First-principles data

Within r2SCAN, a tellurium-on-sulfur substitution in V₅S₄ (I4/m, tetragonal) (1 of 12 replaced) is found to have a DOS within ~0.4 eV of E_F of 0.619 states/eV per atom.
Within PBEsol, a (112̄0) slab of NbTiC₂ (R3̄m, rhombohedral) (film thickness 7.7 Å) is found to have an E_surf of 3.67 J/m^2.